{"compound": "KFeAlH6", "space_group": "No. 216", "method": "PBE", "mean atomic volume [A^3/atom]": 10.8}
{"compound": "Li4IrO4", "space_group": "No. 47", "method": "r2SCAN", "calculated lowest direct bandgap [eV]": 0.33}
{"compound": "Mn3Mo2F12", "space_group": "R-3", "method": "r2SCAN", "magnetic moment per atom [μB/atom]": 0.53}
{"compound": "LiCuCoF6", "space_group": "No. 102", "method": "r2SCAN", "D_calc [g/cm3]": 4.26, "decomposition energy (negative if stable) [meV per atom]": 5, "cohesive energy (E_coh) [eV/atom]": 4.01}
{"compound": "inverse spinel NiAl2O4", "space_group": "No. 74", "method": "r2SCAN+rVV10", "mean atomic volume [A^3/atom]": 9.2}
{"compound": "Zn3Ga2Te2O12", "space_group": "No. 5", "method": "r2SCAN", "magnetic moment per atom [μB/atom]": 0.00}
{"compound": "LiGaS2", "space_group": "Pna21", "method": "r2SCAN", "formation enthalpy [eV/atom]": -1.19}
{"compound": "Li2GeTeO6", "space_group": "No. 5", "method": "r2SCAN", "shear modulus G [GPa]": 43, "elastic modulus [GPa]": 112}
{"compound": "MnCrWO6", "space_group": "No. 7", "method": "r2SCAN+U", "mean atomic volume [A^3/atom]": 10.6}
{"compound": "CsV2F6", "space_group": "No. 227", "method": "PBE", "magnetic moment per atom [μB/atom]": 0.56}
{"compound": "MnFeVO6", "space_group": "No. 113", "method": "r2SCAN+U", "mean atomic volume [A^3/atom]": 9.7}
{"compound": "NdAsO4", "space_group": "No. 141", "method": "r2SCAN", "formation enthalpy [eV/atom]": -2.56}
{"compound": "NaGaSn2", "space_group": "C2221", "method": "HSE06", "calculated E_g [eV]": 0.54}
{"compound": "K2CuFeCl6", "space_group": "P21", "method": "r2SCAN+rVV10", "remark": "the magnetic order is undecided", "maximum local moment m_max [Bohr magnetons]": 3.64, "μ_0M_s [T]": 0.26, "modulus of the electron spin polarization P(E_F) [%]": 100}
{"compound": "LiCoS2", "space_group": "No. 164", "method": "PBE", "D_calc [g/cm3]": 3.78, "cohesive energy (E_coh) [eV/atom]": 3.96}
{"compound": "SrEuTe2", "space_group": "No. 166", "method": "r2SCAN", "mean atomic volume [A^3/atom]": 36.6}